r²SCAN predicts that Cd3Hg2S4Te in Imm2 (P = 1 GPa) has a lattice parameter a of 4.267 angstrom, a unit cell dimension b of 4.271 angstrom, a cell length c of 29.54 angstrom, a volumetric mass density of 6.134 g cm⁻³, a mean nearest-neighbor separation of 2.572 angstrom and a min. S–1NN distance of 2.541 angstrom.
GGA-PBEsol predicts that Mg3Al3Sb3SO2 in Cm (on the lattice of Cd3Al3Sb3SO2) has a N(E) within ~0.4 eV of E_F of 0.076 states/eV per atom.
r²SCAN gives Na2TaNbO6 in Imm2 a formation energy per atom of -2.79 eV atom⁻¹.
GGA-PBEsol gives Ti2RhN in R-3m a resistivity–mean free path product in the basal plane of 6.754 10⁻¹⁶ Ω m² and a (ρλ)_c of 18.51 10⁻¹⁶ Ω m².
SevenNet-0 (machine-learned potential) gives Co2Zn2Ge in P-3m1 a formation energy per atom of -0.15 eV atom⁻¹.
GGA-PBEsol predicts that ZrVB4 in P6/mmm has an average volume per atom of 8.8 Å^3/atom.
r²SCAN predicts that HfSn3O8 in P2 has an average distance between Sn and its 6 nearest neighbours of 2.072 angstrom and an average distance between Hf and its 6 nearest neighbours of 2.091 angstrom.
PET-OMAD-S (machine-learned potential) predicts that MgCu6In in P-6m2 has an elastic constant C44 of 40.61 GPa, a Poisson's ratio (Voigt–Reuss–Hill average) of 0.347, a longitudinal wave velocity of the polycrystalline aggregate of 4.515 km s⁻¹, a v_t (polycrystal) of 2.187 km s⁻¹ and an elastic-constant Debye temperature T_D of 309.0 K.
r2SCAN+D4 gives Ba2NF in R-3m (biaxially strained by +2.4% in the (0001) plane) a wavenumber of the lowest-lying optical phonon at the Brillouin zone centre (negative if imaginary) of 41.48 1/cm.
SG4 predicts that BaSr3Co2Pd2N2 in Fmmm has a N(E) within ~0.4 eV of E_F of 0.474 states/eV per atom.
GGA-PBEsol predicts that Pb3ZnSe4 in I-42m (using the Hg3ZnSe4 cell parameters) has a wavenumber of the lowest-lying optical phonon at the Brillouin zone centre (negative if imaginary) of -79.57 1/cm.
r²SCAN gives TaW5Ti2 in I4/mmm a volumetric mass density of 15.45 g cm⁻³, a mean nearest-neighbor separation of 2.753 angstrom, a lattice parameter a of 6.371 angstrom, a cell length c of 6.331 angstrom and an average Ti-site bond length (8 nearest neighbors) of 2.753 angstrom.
PET-OMat-S (machine-learned potential) predicts that YCu4Si2 in I4/mmm (remark: without LO-TO splitting) has a highest phonon wavenumber at q = 0 (without LO–TO splitting) of 390 1/cm.
HSE predicts that TaIr5 in Cmmm (+1.5% biaxial strain parallel to (001), zero out-of-plane strain) has a wavenumber of the lowest-lying optical phonon at the Brillouin zone centre (negative if imaginary) of 109.5 1/cm.
PBE0+SOC predicts that Cd2InBiO6 in R3 (remark: without LO-TO splitting) has a highest phonon wavenumber at q = 0 (without LO–TO splitting) of 650 1/cm.
PET-MAD-S 1.6 (machine-learned potential) predicts that Lu2CS in P6_3/mmc (remark: without LO-TO splitting) has a highest phonon wavenumber at q = 0 (without LO–TO splitting) of 534 1/cm.
GGA-PBEsol predicts that In6P4SbAs in Cm (biaxially strained by +3% in the (010) plane) has an E(ε) − E(0) of 16.85 meV/atom and a direction-averaged in-plane stress σ_ip (positive for tension) of 3.190 GPa.
r²SCAN predicts that TlInCd2F4Cl2 in I4mm (at 1 GPa) has a dilatation ΔV/V of -2.228 %.
HSE predicts that Y3AlN in Pm-3m has an average volume per atom of 21.6 Å^3/atom.
LDA gives CoInO4 in P2_1/c (using the IrInO4 cell parameters) a magnetic moment of 0.33 μB per atom.
r²SCAN predicts that LuInP2O8 in I-4m2 has an electron effective mass m* of 0.51 m_0.
HSE gives InCrO2 in R-3m (+1.5% biaxial strain in the (11-20) plane) an average volume per atom of 12.9 Å^3/atom.
DD-RSH-CAM gives CsRbLi4AsP in Pmm2 a calculated electronic band gap of 1.81 eV.
optB86b-vdW predicts that Si2CGe in Pmm2 (-2.25% uniaxial strain along [010], other dimensions held) has a N(E) within ~0.2 eV of E_F of 0.087 states/eV per atom, an E(ε) − E(0) of 5.066 meV/atom and a uniaxial tensile stress (negative in compression) of -4.816 GPa.
HSE gives Mg3W2N6 in I4/mmm a calculated electronic band gap of 0.00 eV.
r²SCAN predicts that V4Ni in C2/m has a N(E) within ~0.2 eV of E_F of 1.036 states/eV per atom.
LAK predicts that BeOsGe in I4mm has an electron effective mass m* of 0.48 m_0.
SevenNet-l3i5 (machine-learned potential) predicts that MgCd5 in P-62m has a formation energy per atom of -0.04 eV atom⁻¹.
GGA-PBEsol gives Ba2RuH6 in Fm-3m a static ε_r of 11.5.
GGA-PBEsol predicts that purple plague (AuAl2) (biaxially strained by +2.4% in the (001) plane) has a N(E) within ~0.2 eV of E_F of 0.307 states/eV per atom, an average band velocity magnitude at E_F of 10.55 10⁵ m/s, an E(ε) − E(0) of 7.982 meV/atom and a direction-averaged in-plane stress σ_ip (positive for tension) of 3.123 GPa.
PET-OMat-S (machine-learned potential) gives Mg3Zn4Te7 in R3m a B_0 of 39 GPa.
HISS gives Zr2HfN in Immm a N(E) within ~0.2 eV of E_F of 0.351 states/eV per atom and an average band velocity magnitude at E_F of 5.001 10⁵ m/s.